Simulation summary

When the etch step (*O)3SiF + HF(g) + NH3(g) → (*O)2SiF2 + *OH + NH3(g) (HF breaking the Si-O back bond, with NH3 as the proton's relay) on a-SiO2 surface, OH coverage 4.1 nm⁻² (Si site, starting bonds (Å): F 1.59, O 1.60, O 1.63, O 1.63, cell 1.45 nm²) is calculated with rev-vdW-DF2//r²SCAN+rVV10 (remark: not checked against measurements; a better way to the gas may need less; one patch of a glass that a learned potential made; one site of one small amorphous model; the reference surface relaxed to a lower form; the surface is metastable, as it has a lower form), the E_des(product) is 0.74 eV.
We ran rev-vdW-DF2//r²SCAN+rVV10 on the etch step *AlF2 + *O + HF(g) + HF(g) → *AlF2-F + *O-H + HF(g) (HF splitting its H-F bond over AlF2 and O, with a second HF as the proton's relay) on fluorinated α-Al2O3(0001), with 5.1 terminal F and 5.1 bridging F per nm² (1.37 nm² cell) (remark: not checked against measurements; a better way to the gas may need less; other bonds change too; the product isn't quite the equation's) and found that its E_des of the gaseous product is 0.56 eV.
We ran r²SCAN+rVV10 on the etch step (*N)2(*NH)SiH + HF(g) + NH3(g) → (*N)(*NH)SiHF + *NH + NH3(g) (HF breaking the Si-N back bond (to *N), with NH3 as the proton's relay) on β-Si3N4(0001) with 6.0 Si-H and 6.0 NH per nm² (1.50 nm² cell) (remark: not checked against measurements; a better way to the gas may need less) and found that its E_des of the gaseous product is 0.33 eV.
We ran HSE06-D3(BJ)//r²SCAN+rVV10 on the ligand transfer F* + TiCl4 → Cl* + TiFCl3, which hands Cl to a top Hf atom (originally bonded to 5 F and 3 O; already with 2 Cl in place of as many F; already 2.8 Å from its original site) on fluorinated monoclinic HfO2(-111), with 18.3 F per nm² (1.31 nm² cell) (remark: not checked against measurements; includes a rearrangement after desorption; the starting surface has a lower form; the surface is metastable, as it has a lower form) and found that its E_des(product) is -0.15 eV.
We ran HSE06-D3(BJ)//r²SCAN+rVV10 with a CCSD(T) cluster correction on the etch step (*Si)2(*SiH)Si• + SF4(g) → (*Si)2(*SiH)SiF + SF3(g) (the dangling bond taking F from SF4) on Si(100)-(2×1), with one H on each dimer atom (1.18 nm² cell) (remark: not checked against measurements; a structure isn't fully relaxed; its electronic state is in doubt) and found that its E_des of the gaseous product is 0.01 eV.
When the etch step (*O)SiF3 + HF(g) → *OH + SiF4(g) (HF breaking the last Si-O back bond, with a neighbouring group of the surface as the proton's relay; once the site has reacted with 2 HF; the site also has a dative bond to *NH2) on amorphous Si2N2O with NH2, OH and NH surface densities of 1.7, 3.4 and 3.4 nm⁻², respectively (reacting Si with initial Si–F 1.64, 1.64, 1.67 Å, Si–N 1.74 Å and Si–O 1.77 Å, 1.77 Å bond cleaved, 1.18 nm² supercell) is calculated with HSE06-D3(BJ)//r²SCAN+rVV10 (remark: not checked against measurements; a better way to the gas may need less; its edge-sharing tetrahedra may be unusually reactive; one patch of a glass that a learned potential made; one site of one small amorphous model; other bonds change too; the reference surface relaxed to a lower form; the surface is metastable, as it has a lower form), the E_des of the gaseous product is 0.28 eV.